SrCuP [P-6m2, hexagonal], neutral phosphorus monovacancy, supercell size: 24 atoms by MS-PBEl -> average DOS within approximately ±0.4 eV of the Fermi level 0.313 states/eV per atom